Simulation summary

Calculations on the reaction [C4H9S]* + Hf(OtBu)4 → OtBu* + [C4H9S]Hf(OtBu)3 (Hf(OtBu)4 = tetrakis(tert-butoxo)hafnium) at a full inhibitor layer of butanethiol (bound by BuSH → C4H9S* + ½ H2; 6.1 per nm²) on clean W(110) (1.48 nm² slab cell, gas phase at 10 Pa) with transition-state theory on r2SCAN+rVV10 (remark: not checked against measurements; a surface atom is drawn up, over an unknown barrier; an inhibitor lifts off the surface, over an unknown barrier; from a constrained structure, not a true saddle; with estimated vibrations) yield a log10 of the forward prefactor in s⁻¹ at 250 °C, with the adsorbed state as the initial state of 9.7 and a decadic logarithm of the rate coefficient in s⁻¹ for reaction out of the adsorbed state at 250 °C of -74.4. Calculations on the reaction C4H10O3P* + H2 → BuPO3H2 + H* at a full inhibitor layer of butylphosphonic acid (bound by BuPO3H2 → PC4H10O3* + ½ H2; 5.4 per nm²) on clean Co(0001) (1.47 nm² slab cell, gas phase at 10 Pa) with transition-state theory on optB88-vdW//r2SCAN+rVV10 (remark: r2SCAN+rVV10 missed its lab check on layers' densities and losses) yield a decadic logarithm of the reverse reaction rate constant, k in s⁻¹, at 250 °C of 8.8, an Arrhenius activation energy for product desorption into the gas phase at 250 °C of 1.29 eV, a log10[k_des(product) (s⁻¹)] at 250 °C of 9.4 and a base-10 logarithm of the reactive sticking coefficient, 250 °C of -12.0. Calculations on the initial uptake of tricarbonyl(trimethylenemethane)ruthenium with no inhibitor on Si(100)-(2×1), with one NH2 and one H on each dimer, and every NH2 on the same side of the row versus amorphous SiO2 with 4.1 OH per nm² (precursor at 10 Pa) with transition-state theory on HSE06-D3(BJ)//r2SCAN+rVV10 (no better than guessing on published processes) (remark: r2SCAN+rVV10 missed its lab check on sticking probabilities; first steps on ideal surfaces, not a film's selectivity; one patch of a glass that a learned potential made; the limits are for a further step that takes 1 s or no time; the reference surface relaxed to a lower form; the slab has a lower form; this approach missed its lab check on selectivity) yield a decimal logarithm of the nitrided Si over SiO2 uptake rate ratio, lower bound, at 150 °C of -11.2, a decimal logarithm of the nitrided Si over SiO2 uptake rate ratio, lower bound, at 250 °C of -9.5, a decimal logarithm of the nitrided Si over SiO2 uptake rate ratio, lower bound, at 350 °C of -7.7, an upper bound on the base-10 logarithm of the ratio of uptake rates on nitrided Si and on SiO2 at 150 °C of -6.1, an upper bound on the base-10 logarithm of the ratio of uptake rates on nitrided Si and on SiO2 at 250 °C of -2.8 and an upper bound on the base-10 logarithm of the ratio of uptake rates on nitrided Si and on SiO2 at 350 °C of -0.2. With transition-state theory on ωB97M-V//r2SCAN+rVV10, we obtain for bis(acetylacetonato)dicarbonylruthenium adsorbed on amorphous Al2O3 film surface with an areal OH density of 7.2/nm² (surface cell area 2.22 nm²) (remark: not checked against measurements; one patch of a glass that a learned potential made; the slab has a lower form) an Arrhenius activation energy for molecular desorption (250 °C) of 1.45 eV, a common logarithm of k_des in s⁻¹ for the molecularly adsorbed species leaving intact at 150 °C of 3.7, a common logarithm of k_des in s⁻¹ for the molecularly adsorbed species leaving intact at 250 °C of 7.0, a common logarithm of k_des in s⁻¹ for the molecularly adsorbed species leaving intact at 350 °C of 9.3 and a common logarithm of k_des in s⁻¹ for the molecularly adsorbed species leaving intact at 450 °C of 10.9. Calculations on the reaction [C4H10O3Si]H* + Hf(NMe2)4 → [C4H10O3Si]Hf(NMe2)3* + HNMe2 (Hf(NMe2)4 = tetrakis(dimethylamido)hafnium) at a full inhibitor layer of butyltrihydroxysilane (bound by Si(nBu)(OH)3 + OH* → SiC4H11O3* + H2O; 4.2 per nm²) on amorphous HfO2 with 6.7 OH per nm² (1.19 nm² cell) with r2SCAN+rVV10 (remark: one patch of a glass that a learned potential made; the reference layer relaxed to a lower form) yield a Bader charge of the reacting O atom at the transition state of -1.57 e, a Bader charge of the reacting H atom at the transition state of 0.50 e, a Bader charge of the reacting Hf atom at the transition state of 2.40 e and a Bader charge of the reacting N atom at the transition state of -1.23 e. Calculations on the reaction O-H* + Ru(EtCp)2 → O-Ru(EtCp)* + EtCpH (Ru(EtCp)2 = bis(ethylcyclopentadienyl)ruthenium) at a full inhibitor layer of (dimethylamino)dimethyl(octyl)silane (bound by SiMe2(nOct)(NMe2) + H* → SiC10H23* + C2H7N; 2.8 per nm²) on amorphous SiO2 film surface with an areal OH density of 4.1/nm² (1.45 nm² slab cell, gas phase at 10 Pa) with transition-state theory on optB88-vdW//r2SCAN+rVV10 (remark: not checked against measurements; from a constrained structure, not a true saddle; one patch of a glass that a learned potential made; the final products' energy is unknown; the slab has a lower form; with estimated vibrations) yield a log10 of the net turnover frequency in s⁻¹ at 150 °C, neglecting competing reactions of -82.3, a log10 of the net turnover frequency in s⁻¹ at 250 °C, neglecting competing reactions of -65.9 and a log10 of the net turnover frequency in s⁻¹ at 350 °C, neglecting competing reactions of -55.8. Calculations on the reaction HfCp(NMe2)3 → C11H22HfN3* + H* (by C-H scission; HfCp(NMe2)3 = (cyclopentadienyl)tris(dimethylamido)hafnium) at a full inhibitor layer of butyl(dimethylamino)dimethylsilane (bound by SiMe2(nBu)(NMe2) → SiC8H20N* + ½ H2; 1.9 per nm²), less one molecule per cell, on clean Ru(0001) (surface cell area 1.57 nm²) with rev-vdW-DF2//r2SCAN+rVV10 (remark: not checked against measurements; an unconfirmed saddle; the inhibitors move aside, over an unknown barrier) yield an ETS − E(separated reactants) of -1.03 eV, an energy barrier with respect to the adsorbed state of 0.58 eV and a ΔETS = ETS(with inhibitor) − ETS(without inhibitor), best site on each surface of 1.30 eV. With rev-vdW-DF2//r2SCAN+rVV10, we obtain for the reaction [C4H9S]* + AlHMe2 → Me* + [C4H9S]AlHMe (AlHMe2 = hydridodimethylaluminium) at a full inhibitor layer of butanethiol (bound by BuSH → C4H9S* + ½ H2; 5.6 per nm²) on bare TiN(100) (1.78 nm² cell) (remark: not checked against measurements; in the adsorbed product the ligand only bridges to the surface; other bonds change too; the reference layer relaxed to a lower form) a ΔE, separated reactants → adsorbed products of 0.35 eV. Calculations on the reaction Si-H* + MoCl5 → Si-Cl* + MoHCl4 at a full inhibitor layer of (dimethylamino)trimethylsilane (bound by SiMe3(NMe2) + H* → SiC3H9* + C2H7N; 3.4 per nm²), less one molecule per cell, on Si(100)-(2×1):OH,H (one pair per dimer, OH confined to one side of the dimer row) (surface cell area 1.18 nm²) with HSE06-D3(BJ)//r2SCAN+rVV10 (remark: not checked against measurements; an electron may have moved between the precursor and the surface; an unconfirmed saddle; its electronic state is in doubt) yield an energy barrier with respect to the adsorbed state of 1.49 eV. Calculations on the reaction TiBr4 → TiBr3* + Br* at a full inhibitor layer of aniline (bound by aniline → C6H6N* + ½ H2; 5.4 per nm²) on clean Cu(111) (surface cell area 1.48 nm²) with optB88-vdW//r2SCAN+rVV10 (remark: not checked against measurements; a surface atom is drawn up, over an unknown barrier; includes a rearrangement of the surface; the inhibitors move aside, over an unknown barrier) yield a ΔE, separated reactants → adsorbed products of -0.01 eV. With transition-state theory on optB88-vdW//r2SCAN+rVV10, we obtain for the reaction [C6H5N]H* + HfCl4 → [C6H5N]HfCl3* + HCl at a full inhibitor layer of aniline (bound by aniline → C6H6N* + ½ H2; 3.4 per nm²) on bare W-terminated (0001) WC (0.88 nm² slab cell, gas phase at 10 Pa) (remark: not checked against measurements; from a constrained structure, not a true saddle; the layer has a lower form; the products lie above the transition state; with estimated vibrations) a decadic logarithm of the rate coefficient in s⁻¹ for reaction out of the adsorbed state at 250 °C of 1.0. With r2SCAN+rVV10, we obtain for the reaction C8H18O3P* + H2 → OctPO3H2 + H* at a full inhibitor layer of octylphosphonic acid (bound by OctPO3H2 → PC8H18O3* + ½ H2; 5.9 per nm²) on clean Mo(110) (surface cell area 1.54 nm²) a dTS(H–O) of the bond formed in the reaction of 1.13 Å, a transition-state distance of the cleaved H-H bond of 1.15 Å, a smallest of the 3 scissile oxygen–molybdenum bond distances at the transition state of 2.26 Å, a longest oxygen–molybdenum distance in the transition state among the 3 such bonds broken in the reaction of 3.21 Å, a lower bound on the imaginary frequency along the reaction coordinate at the transition state of 481 cm^-1 and a zero-point energy correction to the transition-state energy relative to the separated reactants of 0.09 eV. Calculations on the reaction Ru(acac)2(CO)2 → RuC12H14O6* (in which the surface's Si-N bond parts; Ru(acac)2(CO)2 = bis(acetylacetonato)dicarbonylruthenium) on non-crystalline Si3N4 with 4.3 surface NH2 and 4.3 surface NH per square nanometer (surface cell area 2.33 nm²) with HSE06-D3(BJ)//r2SCAN+rVV10 (remark: not checked against measurements; its edge-sharing tetrahedra may be unusually reactive; one patch of a glass that a learned potential made; the slab has a lower form) yield a ΔE, separated reactants → adsorbed products of -0.80 eV. With transition-state theory on optB88-vdW//r2SCAN+rVV10, we obtain for the reaction O-H* + SiMe3(NMe2) → O-SiMe3* + HNMe2 (SiMe3(NMe2) = (dimethylamino)trimethylsilane) on amorphous Ta2O5 with 4.7 OH per nm² (1.27 nm² cell, gas at 10 Pa) (remark: r2SCAN+rVV10 missed its lab check on sticking probabilities; a lower path may exist; one patch of a glass that a learned potential made; the slab has a lower form) a log10 of the net turnover frequency in s⁻¹ at 150 °C, neglecting competing reactions of 4.3, a log10 of the net turnover frequency in s⁻¹ at 250 °C, neglecting competing reactions of 3.7, a log10 of the net turnover frequency in s⁻¹ at 350 °C, neglecting competing reactions of 2.6 and a log10 of the net turnover frequency in s⁻¹ at 450 °C, neglecting competing reactions of 1.9. With r2SCAN+rVV10, we obtain for the reaction Ti(NMe2)4 → Ti(NMe2)3* + NMe2* (Ti(NMe2)4 = tetrakis(dimethylamido)titanium) on disordered RuO2 layer on Ru(0001), with 3.8 OH per nm² (a model of ruthenium's native oxide) (1.57 nm² cell) (remark: this method missed its lab check on barriers; one patch of a glass that a learned potential made; other bonds change too) an ETS − E(separated reactants) of -2.12 eV. Calculations on the reaction O-H* + Ru(PhEt)(Et-chd) → O-Ru(Et-chd)(PhEt·H)* (Ru(PhEt)(Et-chd) = (1-ethyl-1,4-cyclohexadiene)(ethylbenzene)ruthenium) on amorphous WO3 with 4.1 OH per nm² (a model of tungsten's native oxide) (1.46 nm² cell, gas at 10 Pa) with transition-state theory on rev-vdW-DF2//r2SCAN+rVV10 (remark: this method missed its lab check on sticking probabilities; a lower path may exist; an electron probably moves on adsorption; crowded by its periodic images; one patch of a glass that a learned potential made; the adsorbed molecule is an ion; the path runs on past a lower product; the product can fall back, so it assumes a further step that takes 1 s; with estimated vibrations) yield a log10 of the net turnover frequency in s⁻¹ at 150 °C, neglecting competing reactions of -4.4, a log10 of the net turnover frequency in s⁻¹ at 250 °C, neglecting competing reactions of -5.5, a log10 of the net turnover frequency in s⁻¹ at 350 °C, neglecting competing reactions of -6.9 and a log10 of the net turnover frequency in s⁻¹ at 450 °C, neglecting competing reactions of -8.0. Calculations on the reaction Si-H* + HfCp(NMe2)3 → Si-NMe2* + HfH(C5H5)(NMe2)2 (HfCp(NMe2)3 = (cyclopentadienyl)tris(dimethylamido)hafnium) on Si0.5Ge0.5(100)-(2×1), with one H on each dimer atom (1.22 nm² cell, gas at 10 Pa) with transition-state theory on optB88-vdW//r2SCAN+rVV10 (remark: r2SCAN+rVV10 missed its lab check on sticking probabilities; one random arrangement of the alloy; with estimated vibrations) yield a log10 of the net turnover frequency in s⁻¹ at 150 °C, neglecting competing reactions of -4.4, a log10 of the net turnover frequency in s⁻¹ at 250 °C, neglecting competing reactions of -4.0, a log10 of the net turnover frequency in s⁻¹ at 350 °C, neglecting competing reactions of -3.8 and a log10 of the net turnover frequency in s⁻¹ at 450 °C, neglecting competing reactions of -3.6. Calculations on H2 adsorbed on AlN(0001), with NH2 on three in four of the top Al atoms and NH3 on the rest, carrying the product of N-H* + Ru(EtCp)(dmpd) → N-Ru(EtCp)* + Hdmpd (1.00 nm² cell, gas at 10 Pa) with transition-state theory on r2SCAN+rVV10 (remark: not checked against measurements; the polar slab has an unscreened field; the precursor's own reaction is doubtful) yield a log₁₀ of the equilibrium fractional surface coverage of the undissociated molecule at 250 °C, reactions excluded of -6.4. Calculations on the reaction [C4H9S]* + Ru(EtCp)2 → EtCp* + [C4H9S]Ru(EtCp) (Ru(EtCp)2 = bis(ethylcyclopentadienyl)ruthenium) at a full inhibitor layer of butanethiol (bound by BuSH → C4H9S* + ½ H2; 7.0 per nm²), less one molecule per cell, on clean Rh(111) (surface cell area 0.99 nm²) with optB88-vdW//r2SCAN+rVV10 (remark: not checked against measurements; an inhibitor lifts off the surface, over an unknown barrier; from a constrained structure, not a true saddle; its electronic state is in doubt; r2SCAN+rVV10's magnetism here may be an artefact; the reference layer relaxed to a lower form) yield an ETS − E(separated reactants) of 6.27 eV and an energy barrier with respect to the adsorbed state of 7.20 eV. Calculations on the reaction MoOCl3* + H2 → MoHOCl2* + HCl on Cu2O(100) with 5.6 μ-OH/nm² (a copper native-oxide model) bearing the O-MoOCl3* product of O-H* + MoOCl4 → O-MoOCl3* + HCl (surface cell area 1.43 nm²) with optB88-vdW//r2SCAN+rVV10 (remark: not checked against measurements; the precursor's own reaction is doubtful) yield an energy barrier with respect to the adsorbed state of 1.09 eV, an ETS − E(separated reactants) of 0.97 eV, a ΔE, separated reactants → adsorbed products of 0.94 eV, a reaction energy to the fully separated products, referenced to the separated reactants of 1.28 eV and a desorption energy E_des of the gas-phase product of 0.35 eV. With HSE06-D3(BJ)//r2SCAN+rVV10, we obtain for the reaction Ru(PhEt)* + H2 → RuH(PhEt)* + H* (with that H on an atom that held the fragment) on amorphous MoO3 with 4.1 OH per nm² (a model of molybdenum's native oxide), carrying the product of Ru(PhEt)(Et-chd) → Ru(PhEt)* + Et-chd (surface cell area 1.46 nm²) (remark: not checked against measurements; one patch of a glass that a learned potential made; the precursor's own reaction is doubtful) a ΔE, separated reactants → adsorbed products of -0.15 eV.